Computed values

GaZnLa (Ima2, No. 46) by optB88-vdW (remark: doubtful: it includes the strain energy of another functional's geometry) => formation energy -0.53 eV per atom
Zr3GeO8 (Pmmm) by DFT-PBEsol => formation energy -2.95 eV per atom
HgCs$_2$SiSe$_4$ (I$\bar{4}$2m, No. 121) by BLYP => formation energy -0.92 eV per atom
GaPdHf$_4$ (I422, No. 97) by DFT-r2SCAN => formation energy -0.44 eV per atom
Ba$_3$GeS$_2$O$_3$ (R3m, No. 160) by MACE-MPA-0 (machine-learned potential) => formation energy -2.13 eV per atom
NaRbTe (P4/nmm, No. 129) by DFT-PBEsol => formation energy -0.99 eV per atom
Ti$_4$Sc$_2$C$_3$ (C2/m, No. 12) by DFT (LDA) => formation energy -0.62 eV per atom
AgIrHf$_2$ (P4/mmm, No. 123) by MACE-MPA-0 (machine-learned potential) => formation energy -0.43 eV per atom
GaAgSr$_2$ (Amm2, No. 38) by MACE-MPA-0 (machine-learned potential) (remark: doubtful: it relaxed to a cell whose proportions differ from the given one's by over 8%) => formation energy -0.33 eV per atom
Cu$_4$RhCa (F$\bar{4}$3m, No. 216) by DFT-PBEsol => formation energy -0.06 eV per atom
GeBiTe$_3$ (P$\bar{3}$1m, No. 162) by rVV10 => formation energy -0.14 eV per atom
Ir$_2$LaB$_2$C (I4/mmm, No. 139) by DFT-PBEsol => formation energy -0.57 eV per atom
Ga$_5$CuY (P4/mmm, No. 123) by DFT (LDA) => formation energy -0.38 eV per atom
RhV (Pm$\bar{3}$m, No. 221) by DFT-PBEsol => formation energy -0.16 eV per atom
In$_4$PtPd$_3$ (Pm, No. 6) by DFT (LDA) (remark: doubtful: it includes the strain energy of another functional's geometry) => formation energy -0.48 eV per atom
Zr2CAs (R3m) by rVV10 => formation energy -0.91 eV per atom
Zn$_3$Cd$_3$S$_2$Se$_4$ (P3m1, No. 156) by DFT-HSE06 => formation energy -0.81 eV per atom
NbSe (P6$_3$/mmc, No. 194) by PET-MAD-S 1.6 (machine-learned potential) => formation energy -0.68 eV per atom
ordered LaAl$_{0.5}$In$_{0.5}$O$_3$ (R$\bar{3}$, No. 148) by DFT-HSE06 => formation energy -2.97 eV per atom
Ga$_3$PBi$_2$ (P3m1, No. 156) by PET-OMAD-S (machine-learned potential) => formation energy 0.00 eV per atom
KLi2AsBr6 (R-3) by DFT-PBEsol => formation energy -1.29 eV per atom
Sc2SiTe (R-3m) by DFT-r2SCAN => formation energy -1.09 eV per atom
MgBa$_2$B$_2$S$_6$ (C2/m, No. 12) by WC => formation energy -1.46 eV per atom
ordered CdS$_{0.75}$Te$_{0.125}$Se$_{0.125}$ (Pm, No. 6) by DFT-HSE06 => formation energy -0.75 eV per atom
AuPdTi$_4$ (Cmmm, No. 65) by DFT-r2SCAN => formation energy -0.42 eV per atom
AuBa$_4$LiC$_2$O$_{10}$ (I$\bar{4}$2m, No. 121) by MACE-MPA-0 (machine-learned potential) => formation energy -2.22 eV per atom
CsGaTe2 (C2/c) by DFT-PBEsol => formation energy -0.70 eV per atom
ordered Ta$_{0.5}$Nb$_{0.5}$Co$_2$Al$_3$ (I4/mmm, No. 139) by optPBE-vdW => formation energy -0.49 eV per atom
Cs2Li2OIBr (I4mm) by MACE-MPA-0 (machine-learned potential) => formation energy -1.42 eV per atom
Ni$_3$Sb (I4/mmm, No. 139) by PET-OMat-S (machine-learned potential) => formation energy -0.12 eV per atom; vs lab value: Ni3Sb (δ, Pmmn): formation enthalpy = -75.3 kJ/mol
V$_2$TiC$_2$ (R$\bar{3}$m, No. 166) by OFR2 => formation energy -0.77 eV per atom
Pd$_2$B (Pnnm, No. 58) by BLYP => formation energy -0.22 eV per atom